DFT results

According to r²SCAN+rVV10, a short-circuited metal-insulator-metal stack (metal: Mo(110), insulator: wurtzite Al0.75Y0.25N(0001)) (8-cation-plane film, ordering with zigzag chains of the rarer cation, bcc Mo electrodes strained to the film lattice, single-domain polarization) (remark: not checked against measurements; the electrode is strained by up to 5.1%; an interface reacted) has a P⊥ (E = 0, mid-film structure, vs. layered hexagonal) of 118.1 μC cm⁻², an electric displacement at the centre of the film of 120.0 μC cm⁻² and a perpendicular strain ε⊥ at the centre of the film, measured from bulk with the same in-plane lattice of 0.2 %.
At the r²SCAN+rVV10 level, the Ru/o-Hf0.5Zr0.5O2/Ru stack in short circuit ((111)-oriented Pca2_1 film, (0001)-oriented metal) (6 cation planes, ordered alloy film, hcp Ru strained in-plane to the film, monodomain with abrupt interfaces, P from cubic fluorite, top electrode's first atomic layer swapped entirely for Ta, down-polarized (away from the top interface)) (remark: not checked against measurements; an electrode reconstructed) shows an out-of-plane zero-field polarization of the structure at the film center, relative to cubic fluorite of 40.7 μC cm⁻², an electric displacement at the centre of the film of 43.1 μC cm⁻² and a perpendicular strain ε⊥ at the centre of the film, measured from bulk with the same in-plane lattice of -0.1 %.
According to r²SCAN+rVV10, a shorted capacitor of polar (Pca21) Hf0.5Zr0.5O2 (001) between Ti-ended TiN(111) electrodes (8 cation planes thick, ordered alloy, rock-salt TiN strained to fit the film, abrupt single-domain model, polarization counted from cubic fluorite, with Ta in place of the metal of the electrode's first plane at its top interface, polarized away from the top interface) (remark: not checked against measurements; the film became distorted at an interface) has an out-of-plane zero-field polarization of the structure at the film center, relative to cubic fluorite of 48.8 μC cm⁻², an electric displacement at the centre of the film of 47.2 μC cm⁻², a perpendicular strain ε⊥ at the centre of the film, measured from bulk with the same in-plane lattice of 0.2 % and a mean out-of-plane polar cation–anion off-centring in the bulk material of 0.29 Å.